Boltzmann equation in r2SCAN+U run on PdV₂O₆ (space group C2/c, monoclinic) finished: share of the lattice thermal conductivity that is tunnelling between modes at 300 K by the Boltzmann equation in r2SCAN+U = 11.51 %, ratio of the best direction's lattice thermal conductivity to the worst's at 300 K by the Boltzmann equation in r2SCAN+U = 1.81, lattice thermal conductivity in r2SCAN+U at 300 K in the worst direction = 2.79 W/(m K), mean width of the phonons, as a share of their frequency, at 300 K by the Boltzmann equation in r2SCAN+U = 2.72 %, mean lattice thermal conductivity at 300 K by the Boltzmann equation in r2SCAN+U = 3.69 W/(m K)